First-principles data

compound & case & functional & remark & result \\
\hline
clean (0001) surface of ruthenium & C atom (bonded to 3 H and C) of intact adsorbed EtI, coverage 0.99 per nm² & PBEsol ΔSCF on r2SCAN+rVV10 geometries & its lab check passed, but had no case like this; at best metastable, as a reacted form is lower & binding energy E$_b$ of the carbon 1s level with respect to the Fermi energy after calibration to one experimental line 284.72 eV \\
a-SiO$_2$ (4.1 OH/nm²) & C atom (in a molecule with no bond to the surface; bonded to 3 H and N; one of 2 alike) of intact adsorbed SiMe3(NMe2), coverage 0.69 per nm² & HSE06 ΔSCF on r2SCAN+rVV10 geometries & its lab check passed, but had no case like this; one small patch, and a learned potential made the glass; the surface is metastable, as it has a lower form & C 1s core-electron binding energy (CEBE) from the adsorbate-free substrate's vacuum level on a scale anchored to one measured line 291.36 eV \\
bare a-InGaZnO$_4$ & C atom (bonded to 3 H and Si; C-Si 1.86 Å; one of 5 alike) of intact adsorbed SiMe3(NHSiMe3), coverage 0.86 per nm² & r2SCAN ΔSCF on r2SCAN+rVV10 geometries & its lab check passed, but had no case like this; one small patch, and a learned potential made the glass; a bond of the surface opens & C 1s core-electron binding energy (CEBE) from the adsorbate-free substrate's vacuum level on a scale anchored to one measured line 289.95 eV \\
surface-hydroxylated m-HfO$_2$(-111) (2.3 OH_t and 2.3 OH_br per nm²) & C atom (in C2F3O2; bonded to 3 F and C) of reacted CF3COOH (split into C2F3O2 (on Hf) and H (on O)), coverage 0.76 per nm² & r2SCAN ΔSCF on r2SCAN+rVV10 geometries & its lab check passed, but had no case like this; other products may be lower & C 1s core-electron binding energy (CEBE) from the adsorbate-free substrate's vacuum level on a scale anchored to one measured line 297.70 eV \\